Simulation summary

Q: What does PET-OMAD-S (machine-learned potential) give for YCuAsP (P4/nmm)?
A: The second-order elastic constant C44 is 50.12 GPa, the Poisson's ratio from the Hill-averaged bulk and shear moduli is 0.262, the longitudinal acoustic velocity (polycrystalline average) is 5.399 km/s, the shear sound speed (polycrystalline) is 3.066 km/s and the Debye temperature Θ_D from the average sound velocity is 393.3 K.

Task: estimate the rev-vdW-DF2 result for ordered Sn0.1Si0.4Ge0.5 (Cm).
Answer: electronic DOS in a window of about ±0.4 eV centered on the Fermi energy 0.071 states/eV per atom

Task: estimate the GGA-PBE result for the (10-10) titanium monosilicide surface (P6_3/mmc) (t_film = 11.8 Å).
Answer: work function 4.35 eV

Task: estimate the PBE+D3(BJ) result for the point defect Pd_Pt in PtTe (R-3m) (1 out of 14).
Answer: electronic DOS in a window of about ±0.4 eV centered on the Fermi energy 0.458 states/eV per atom

Task: estimate the GGA-PBE result for the (001) ordered Hf0.5Zr0.5O2 surface (P2_1) (t_film = 5.2 Å) (remark: doubtful: it includes the strain energy of another functional's geometry).
Answer: surface energy per unit area 2.12 J/m2

Q: What does PET-OMAD-S (machine-learned potential) give for Cd2Hg2SeTe3 (R3m)?
A: The volume is 33.0 Å³/atom.

Q: What does PET-OMat-S (machine-learned potential) give for the (100) ordered Hf0.5Ti0.5O2 surface (I-4m2) (t_film = 3.9 Å)?
A: The surface energy per unit area is 0.64 J/m2.

Task: estimate the GGA-PBE result for the point defect S_Se in PtSeTe (P3m1) (1 out of 9).
Answer: electronic DOS in a window of about ±0.4 eV centered on the Fermi energy 0.322 states/eV per atom

Task: estimate the r²SCAN+rVV10 result for the (11-20) PtRu surface (P-6m2) (t_film = 8.2 Å).
Answer: electronic DOS in a window of about ±0.2 eV centered on the Fermi energy 1.360 states/eV per atom

Q: What does r²SCAN give for the neutral point defect Cd_Sn in CdMgO6SiSn (R3) (70-atom host supercell, chemical potentials taken from the elemental phases)?
A: The E_form is 4.81 eV.

In the lab, InN (P63mc) shows a band gap of 0.7 eV (300 K, direct).
Task: estimate the HSEsol result for indium nitride.
Answer: computed minimum direct band gap 0.690 eV

Task: estimate the GGA-PBEsol result for the (11-20) CoNi2Si6 surface (P-3m1) (t_film = 3.8 Å) (remark: doubtful).
Answer: electronic DOS in a window of about ±0.2 eV centered on the Fermi energy 0.445 states/eV per atom

Q: What does r²SCAN give for the (11-20) surface of NaSnP (P63mc) (3.8 Å film)?
A: The ionisation energy is 3.90 eV.

Task: estimate the GGA-PBEsol result for the (110) MoW6 surface (C2/m) (t_film = 13.0 Å).
Answer: electronic DOS in a window of about ±0.2 eV centered on the Fermi energy 0.669 states/eV per atom

Task: estimate the MACE-MPA-0 (machine-learned potential) result for the (100) surface of PdNi (C2/m) (8.7 Å film).
Answer: surface energy per unit area 1.56 J/m2

Task: estimate the GGA-PBEsol result for the (100) surface of Si3GeSn2 (Imm2) (6.2 Å film, hydrogen-capped).
Answer: ionisation energy 4.60 eV